Calculated properties

Task: estimate the BLYP result for C substituting for N (site 1 of 8) in ordered Zr₀.₅Ti₀.₅N (space group P4mm) (12.5% C).
Answer: density of states within about 0.4 eV of the Fermi level 0.415 states/eV per atom

Task: estimate the rVV10 result for BaIrCu (space group C2/m).
Answer: density of states within about 0.2 eV of the Fermi level 0.401 states/eV per atom

Task: estimate the hybrid DFT (HSE06) result for Ni substituting for Al in MoAl₁₂ (space group Im3̄) (8.33% Ni) (remark: doubtful: this method may have relaxed the cell to another structure than the given one).
Answer: density of states within about 0.4 eV of the Fermi level 0.297 states/eV per atom

Task: estimate the SOGGA result for the neutral O interstitial in Sr₂Au₂Al (space group Fdd2) (30-atom cell, from the pure elements) (remark: doubtful: it includes the strain energy of another functional's geometry).
Answer: formation energy -4.63 eV

Task: estimate the DFT (r2SCAN) result for the neutral Na self-interstitial in Rb₃NaBe₂F₈ (space group P3̄m1) (28-atom cell, from the pure elements).
Answer: formation energy 2.78 eV

Task: estimate the hybrid DFT (HSE06) result for the (110) face of Zr₄CoPt (space group P4/mcc) (9.1 Å film).
Answer: work function 3.26 eV

Task: estimate the MS0 result for Pd substituting for Ni (site 1 of 4) in IrPt₄Ni₇ (space group P3̄m1) (14.3% Pd).
Answer: density of states within about 0.4 eV of the Fermi level 0.693 states/eV per atom, spin polarisation near the Fermi level -16.54 %, net spin moment of the cell 6.544 μB and largest spin moment on one atom 1.077 μB

Task: estimate the hybrid DFT (HSE06) result for the (101) face of Y₂Sb (space group P4/nmm) (11.7 Å film) (remark: doubtful: it includes the strain energy of another functional's geometry).
Answer: surface energy 1.31 J/m²

Task: estimate the DFT (r2SCAN) result for Mg4CoIr3Sn4 (space group I-42m).
Answer: bulk modulus 92 GPa

Task: estimate the hybrid DFT (HSE06) result for Li substituting for Si in Hf₅Si₃ (space group P6₃/mcm) (1 in 12).
Answer: density of states within about 0.4 eV of the Fermi level 0.378 states/eV per atom

Q: What does HISS give for neutral Te on the Sb site in a sheet of SnBiSbTe₄ (28-atom cell) (remark: doubtful)?
A: The work function is 4.88 eV.

Q: What does DFT (r2SCAN) give for W substituting for Mo (site 3 of 3) in Mo₃Rh₅ (space group Amm2) (1 in 12)?
A: The density of states within about 0.4 eV of the Fermi level is 0.755 states/eV per atom.

Task: estimate the rev-vdW-DF2 result for Pb substituting for Ga (5-fold site) in La₂Pt₄NiGa₃ (space group C222) (1 in 9).
Answer: density of states within about 0.4 eV of the Fermi level 0.620 states/eV per atom

Task: estimate the DFT (PBEsol) result for a (100) film of GaSb (about 14 Å thick, with As for the outermost Sb) (remark: doubtful).
Answer: work function 4.34 eV

Task: estimate the DFT (r2SCAN) result for In substituting for Ir in Zr3IrRhAuZn3 (space group P3) (1 in 6).
Answer: lattice constant a 7.307 Å, lattice constant c 3.392 Å, mean distance from the doped site to its 9 nearest neighbours 2.883 Å and change in volume per atom 0.913 %

Q: What does DFT (PBEsol) give for SrSe₂ (space group C2/c)?
A: The calculated widest gap near the Fermi level is 0.418 eV and the calculated gap between filled and empty levels is 0.418 eV.

Q: What does hybrid DFT (HSE06) give for the (100) face of RuRh₃ (space group I4/mmm) (5.7 Å film) (remark: doubtful)?
A: The density of states within about 0.2 eV of the Fermi level is 0.962 states/eV per atom.

Q: What does N12 give for the (010) face of PdNiAu₂Sn₆ (space group P2₁/c) (12.8 Å film)?
A: The work function is 3.93 eV.

Q: What does DFT (r2SCAN) give for the (100) face of NiSb₂O₆ (space group P4₂/mnm) (9.3 Å film)?
A: The surface energy is 1.48 J/m².

Q: What does hybrid DFT (HSE06) give for the (100) surface of Na2PtSe2 (space group Cmc21) (7.4 Å film)?
A: The calculated band gap is 1.53 eV.

Q: What does DFT (r2SCAN) give for the (112̄0) face of Hf₄SbAsP₂ (space group P6̄m2) (3.7 Å film)?
A: The density of states within about 0.2 eV of the Fermi level is 0.465 states/eV per atom.

Task: estimate the DFT (PBEsol) result for Mg₂YAg (space group Cmcm).
Answer: density of states within about 0.4 eV of the Fermi level 0.628 states/eV per atom

Q: What does hybrid DFT (HSE06) give for P substituting for N (site 1 of 6) in YTa₃N₆ (space group P2₁/m) (8.33% P)?
A: The calculated widest gap near the Fermi level is 0.242 eV and the calculated gap between filled and empty levels is 0.242 eV.

Task: estimate the DFT (PBEsol) result for the (001) face of CaMgAuAl (space group C2/m) (7.6 Å film).
Answer: density of states within about 0.2 eV of the Fermi level 0.445 states/eV per atom

Task: estimate the DFT (LDA) result for a sheet of Y₂GeCl₂ (space group R3̄m) (2 layers).
Answer: ionization potential 4.58 eV

Q: What does PET-OMAD-S (machine-learned potential) give for Hf₂Zr₂C (space group C2/m)?
A: The volume is 18.7 Å³ per atom.

Q: What does rev-vdW-DF2 give for a neutral Ag-site vacancy in PtAgCu₆ (space group P4/mmm) (32-atom cell)?
A: The density of states within about 0.4 eV of the Fermi level is 0.328 states/eV per atom.

Q: What does SevenNet-0 (machine-learned potential) give for Sc2InSe (space group R-3m) (remark: doubtful: it relaxed to a cell whose proportions differ from the given one's by over 8%)?
A: The volume is 22.5 Å³ per atom.

Q: What does hybrid DFT (HSE06) give for Cd substituting for W in hexagonal WC (space group P-6m2) (1 in 18)?
A: The density of states within about 0.4 eV of the Fermi level is 0.124 states/eV per atom.

Task: estimate the hybrid DFT (HSE06) result for Cl substituting for Se (next to 6 Pb) in Pb₃Sn₂Se₂Te₃ (space group R3m) (25% Cl).
Answer: calculated gap between filled and empty levels 0.000 eV

Task: estimate the DFT (LDA) result for a (111) film of AuGa₂ (about 10 Å thick, with Sb for the outermost Ga).
Answer: density of states within about 0.2 eV of the Fermi level 0.337 states/eV per atom

Q: What does hybrid DFT (HSE06) give for neutral Ti on the In site in Ti₃In (space group Pm3̄m) (32-atom cell, In-rich) (remark: doubtful: it includes the strain energy of another functional's geometry)?
A: The formation energy is 0.78 eV.